Computed values

* Mg2YAu (space group Cmcm): PBEsol bulk elastic modulus 65 GPa
* CaLaAgSe3 (space group P21/m): LDA calculated smallest direct gap 0.727 eV
* Sc2FeSiSn (space group C2/m), neutral antisite Fe on the Si sublattice, cell size N_atoms = 30: r²SCAN (remark: doubtful) average DOS within approximately ±0.4 eV of the Fermi level 0.614 states/eV per atom, electron spin polarization in an energy window around E_F -19.16 %, net spin magnetic moment per cell 6.675 μB, maximum atom-resolved spin moment 2.268 μB
* Zr3PdCu2Al3 (space group P31m), neutral antisite Zr on the Cu sublattice, 27-atom supercell, referenced to the pure elements: r²SCAN formation enthalpy 2.7 eV